First-principles data

DFT (r2SCAN) run on LiMgAuSn (F-43m), Mössbauer hyperfine parameters of 197Au finished: Au quadrupole splitting = 0.00 mm/s